First-principles data

Calculations on a MoSi2N4/BiClTe van der Waals heterostructure with r²SCAN+rVV10 with HSE06 band edges (remark: this method failed a lab check: barrier for holes) yield a band offset VBM(BiClTe) − VBM(MoSi2N4) of 0.127 eV.

Calculations on a Bi2Te2S/MoSe2 van der Waals heterostructure with r²SCAN+rVV10 with HSE06 band edges (remark: this method failed a lab check: barrier for holes) yield a band offset VBM(MoSe2) − VBM(Bi2Te2S) of -0.037 eV.

With r²SCAN+rVV10 with HSE06 band edges, we obtain for a PbBi2Te4/GaTe van der Waals heterostructure (remark: this method failed a lab check: barrier for holes) a band offset VBM(GaTe) − VBM(PbBi2Te4) of -0.180 eV.

Calculations on a BiTeBr/BiTeI van der Waals heterostructure with r²SCAN+rVV10 with HSE06 band edges (remark: this method failed a lab check: barrier for holes) yield a band offset VBM(BiTeI) − VBM(BiTeBr) of 0.612 eV.

Calculations on a GeI2/PdS2 van der Waals heterostructure with r²SCAN+rVV10 with HSE06 band edges (remark: this method failed a lab check: barrier for holes) yield a band offset VBM(PdS2) − VBM(GeI2) of 0.102 eV.

With r²SCAN+rVV10 with HSE06 band edges, we obtain for a Bi2Te2Se/antimonene van der Waals heterostructure (remark: unreliable, as it has next to no gap; this method failed a lab check: barrier for holes) a band offset VBM(antimonene) − VBM(Bi2Te2Se) of 0.659 eV.

Calculations on a Bi2Te3/ZrNI van der Waals heterostructure with r²SCAN+rVV10 with HSE06 band edges (remark: this method failed a lab check: barrier for holes) yield a band offset VBM(ZrNI) − VBM(Bi2Te3) of 0.163 eV.

With r²SCAN+rVV10 with HSE06 band edges, we obtain for a Bi2Te2Se/HfSeS van der Waals heterostructure (remark: this method failed a lab check: barrier for holes) a band offset VBM(HfSeS) − VBM(Bi2Te2Se) of -0.497 eV.

With r²SCAN+rVV10 with HSE06 band edges, we obtain for a PbI2/In2Se3-up van der Waals heterostructure (remark: this method failed a lab check: barrier for holes) a band offset VBM(In2Se3-up) − VBM(PbI2) of -0.081 eV.

Calculations on a Bi2Te3/BiTeCl van der Waals heterostructure with r²SCAN+rVV10 with HSE06 band edges (remark: unreliable, as it has next to no gap; this method failed a lab check: barrier for holes) yield a band offset VBM(BiTeCl) − VBM(Bi2Te3) of -1.550 eV.

Calculations on BiITe on In2Se3-tet with r²SCAN+rVV10 with HSE06 band edges (remark: this method failed a lab check: barrier for holes) yield a band offset VBM(In2Se3-tet) − VBM(BiITe) of 0.229 eV.

Calculations on a Bi2Te3/ZrS2 van der Waals heterostructure with r²SCAN+rVV10 with HSE06 band edges (remark: this method failed a lab check: barrier for holes) yield a band offset VBM(ZrS2) − VBM(Bi2Te3) of -1.302 eV.

With r²SCAN+rVV10 with HSE06 band edges, we obtain for a BiITe/WSi2N4 van der Waals heterostructure (remark: this method failed a lab check: barrier for holes) a band offset VBM(WSi2N4) − VBM(BiITe) of -0.002 eV.

Calculations on a BiTeCl/InSe van der Waals heterostructure with r²SCAN+rVV10 with HSE06 band edges (remark: this method failed a lab check: barrier for holes) yield a band offset VBM(InSe) − VBM(BiTeCl) of 0.704 eV.

With r²SCAN+rVV10 with HSE06 band edges, we obtain for a BiBrTe/BiTeBr van der Waals heterostructure (remark: this method failed a lab check: barrier for holes) a band offset VBM(BiTeBr) − VBM(BiBrTe) of -1.036 eV.

Calculations on Bi2Se3 on WSe2 with r²SCAN+rVV10 with HSE06 band edges (remark: unreliable, as it has next to no gap; this method failed a lab check: barrier for holes) yield a band offset VBM(WSe2) − VBM(Bi2Se3) of 0.990 eV.

With r²SCAN+rVV10 with HSE06 band edges, we obtain for a BiClTe/In2Se3-tet van der Waals heterostructure (remark: this method failed a lab check: barrier for holes) a band offset VBM(In2Se3-tet) − VBM(BiClTe) of 0.400 eV.

With r²SCAN+rVV10 with HSE06 band edges, we obtain for a GeBi2Te4/In2Se3-tet van der Waals heterostructure (remark: this method failed a lab check: barrier for holes) a band offset VBM(In2Se3-tet) − VBM(GeBi2Te4) of -0.187 eV.

Calculations on a ZrNI/Bi2Te2Se van der Waals heterostructure with r²SCAN+rVV10 with HSE06 band edges (remark: this method failed a lab check: barrier for holes) yield a band offset VBM(Bi2Te2Se) − VBM(ZrNI) of -0.188 eV.

Calculations on a WSe2/PbBi2Te4 van der Waals heterostructure with r²SCAN+rVV10 with HSE06 band edges (remark: this method failed a lab check: barrier for holes) yield a band offset VBM(PbBi2Te4) − VBM(WSe2) of -0.269 eV.

Calculations on an antimonene/BiTeI van der Waals heterostructure with r²SCAN+rVV10 with HSE06 band edges (remark: unreliable, as it has next to no gap; this method failed a lab check: barrier for holes) yield a band offset VBM(BiTeI) − VBM(antimonene) of -1.376 eV.

Calculations on ZrSe2 on BiITe with r²SCAN+rVV10 with HSE06 band edges (remark: this method failed a lab check: barrier for holes) yield a band offset VBM(BiITe) − VBM(ZrSe2) of 0.210 eV.

Calculations on PtSe2 on BiClTe with r²SCAN+rVV10 with HSE06 band edges (remark: this method failed a lab check: barrier for holes) yield a band offset VBM(BiClTe) − VBM(PtSe2) of -0.074 eV.

Calculations on a MoxW1−xTe2 (x = 0.5)/BiTeI van der Waals heterostructure with r²SCAN+rVV10 with HSE06 band edges (remark: unreliable, as it has next to no gap; this method failed a lab check: barrier for holes) yield a band offset VBM(BiTeI) − VBM(Mo0.5W0.5Te2) of -1.349 eV.

With r²SCAN+rVV10 with HSE06 band edges, we obtain for a HfSe3/BiITe van der Waals heterostructure (remark: this method failed a lab check: barrier for holes) a band offset VBM(BiITe) − VBM(HfSe3) of -0.016 eV.

With r²SCAN+rVV10 with HSE06 band edges, we obtain for a PbI2/HfS2 van der Waals heterostructure (remark: this method failed a lab check: barrier for holes) a band offset VBM(HfS2) − VBM(PbI2) of -0.103 eV.

With r²SCAN+rVV10 with HSE06 band edges, we obtain for a Bi2Te2S/phosphorene van der Waals heterostructure (remark: this method failed a lab check: barrier for holes) a band offset VBM(phosphorene) − VBM(Bi2Te2S) of 0.226 eV.

With r²SCAN+rVV10 with HSE06 band edges, we obtain for a BiTeBr/BiOBr van der Waals heterostructure (remark: this method failed a lab check: barrier for holes) a band offset VBM(BiOBr) − VBM(BiTeBr) of -0.991 eV.

Calculations on a Bi2Te2Se/WS2 van der Waals heterostructure with r²SCAN+rVV10 with HSE06 band edges (remark: this method failed a lab check: barrier for holes) yield a band offset VBM(WS2) − VBM(Bi2Te2Se) of -0.242 eV.

Calculations on a Bi2Te3/SnS2 van der Waals heterostructure with r²SCAN+rVV10 with HSE06 band edges (remark: this method failed a lab check: barrier for holes) yield a band offset VBM(SnS2) − VBM(Bi2Te3) of -1.672 eV.